{"compound": "BaSrCa2Te4", "space_group": "P2/m", "method": "r2SCAN+rVV10", "m_h* (16° from c*) [m₀]": 0.52, "hole effective mass along [010] [m₀]": 0.66, "hole mass 16° off the a-axis [m₀]": 0.70}
{"compound": "C9H8OS", "space_group": "P212121", "method": "r2SCAN+rVV10", "hole effective mass along [010] [m₀]": 2.7, "hole effective mass along the c axis [m₀]": 12, "hole mass along the a-axis [m₀]": 27}
{"compound": "Cu2CoSiS4", "space_group": "Pmn21", "method": "r2SCAN meta-GGA", "hole mass along the a-axis [m₀]": 0.57, "hole effective mass along the c axis [m₀]": 2.1, "hole effective mass along [010] [m₀]": 7.9}
{"compound": "RbCr2RhO8", "space_group": "C2/m", "method": "r2SCAN meta-GGA", "hole effective mass along [010] [m₀]": 0.91, "hole mass 2° off the c-axis [m₀]": 32}
{"compound": "La5Tc2O12", "space_group": "C2/m", "method": "r2SCAN meta-GGA", "hole mass 2° off the a-axis [m₀]": 9.5, "hole effective mass along [010] [m₀]": 41}
{"compound": "Pb3CuO4", "space_group": "Cmcm", "method": "r2SCAN+rVV10", "hole mass along the a-axis [m₀]": 0.38, "hole effective mass along the c axis [m₀]": 2.1}
{"compound": "C3H5N5O", "space_group": "P21/c", "method": "r2SCAN+rVV10", "hole effective mass along [010] [m₀]": 1.5, "hole effective mass at 27° from the a* axis [m₀]": 2.7, "m*_h (8° off [10−1]) [m₀]": 4.2}
{"compound": "MnIn6Cl8", "space_group": "R-3", "method": "r2SCAN+U+rVV10", "in-plane (ab) hole effective mass [m₀]": 1.9, "hole effective mass along the c axis [m₀]": 3.8}
{"compound": "Li4Sm3YSe8", "space_group": "R-3m", "method": "r2SCAN meta-GGA", "in-plane (ab) hole effective mass [m₀]": 1.9, "hole effective mass along the c axis [m₀]": 0.34}
{"compound": "SrHf15O31", "space_group": "P1", "method": "r2SCAN meta-GGA", "m*_h (6° off [1−1−1]) [m₀]": 5.6, "m*_h (13° off [1−11]) [m₀]": 7.9, "m*_h (6° off [110]) [m₀]": 14}
{"compound": "RbKGeBr4", "space_group": "I4mm", "method": "r2SCAN+rVV10", "in-plane (ab) hole effective mass [m₀]": 0.097}
{"compound": "YZnB5O10", "space_group": "P21/c", "method": "r2SCAN meta-GGA", "hole effective mass along [010] [m₀]": 4.8, "m_h* (12° from c*) [m₀]": 13, "hole mass 12° off the a-axis [m₀]": 26}
{"compound": "TlCrTeO6", "space_group": "P-31c", "method": "r2SCAN meta-GGA", "in-plane (ab) hole effective mass [m₀]": 5.0, "hole effective mass along the c axis [m₀]": 19}
{"compound": "YTeBr", "space_group": "Pmmn", "method": "r2SCAN+rVV10", "hole mass along the a-axis [m₀]": 0.25, "hole effective mass along [010] [m₀]": 0.58, "hole effective mass along the c axis [m₀]": 16}
{"compound": "K2Te4O9", "space_group": "P21/c", "method": "r2SCAN meta-GGA", "hole effective mass along [010] [m₀]": 2.0, "hole mass 2° off the c-axis [m₀]": 2.9, "hole effective mass at 2° from the a* axis [m₀]": 34}
{"compound": "Sr4GeI4", "space_group": "C2/m", "method": "r2SCAN+rVV10", "hole effective mass along [010] [m₀]": 0.33, "hole mass 8° off the a-axis [m₀]": 16, "m_h* (8° from c*) [m₀]": 28}
{"compound": "SrNdCuSe3", "space_group": "Cmcm", "method": "r2SCAN+rVV10", "hole effective mass along the c axis [m₀]": 0.76, "hole mass along the a-axis [m₀]": 0.80, "hole effective mass along [010] [m₀]": 1.8}
{"compound": "C6H8Cl4N4Pd", "space_group": "P21/c", "method": "r2SCAN+rVV10", "hole mass 3° off the a-axis [m₀]": 3.7, "m_h* (3° from c*) [m₀]": 38, "hole effective mass along [010] [m₀]": 39}
{"compound": "PbEuZr2O6", "space_group": "Imm2", "method": "r2SCAN meta-GGA", "hole effective mass along the c axis [m₀]": 21}
{"compound": "BaInTaO5", "space_group": "C2/c", "method": "r2SCAN meta-GGA", "m_h* (8° from c*) [m₀]": 2.0, "hole effective mass along [010] [m₀]": 6.2, "hole mass 8° off the a-axis [m₀]": 6.2}
{"compound": "V2OF5", "space_group": "P1", "method": "r2SCAN+U", "m*_h (8° off [1−10]) [m₀]": 6.1, "m*_h (8° off [01−1]) [m₀]": 29}
{"compound": "Rb3Na2I3Cl2", "space_group": "I4/mmm", "method": "r2SCAN+rVV10", "in-plane (ab) hole effective mass [m₀]": 1.9, "hole effective mass along the c axis [m₀]": 45}
{"compound": "CsMnSe2", "space_group": "C2/c", "method": "r2SCAN+rVV10", "hole mass 2° off the c-axis [m₀]": 0.87, "hole effective mass along [010] [m₀]": 4.1, "hole effective mass at 2° from the a* axis [m₀]": 4.4}
{"compound": "LiBr3", "space_group": "R-3m", "method": "r2SCAN+rVV10", "in-plane (ab) hole effective mass [m₀]": 1.9, "hole effective mass along the c axis [m₀]": 1.8}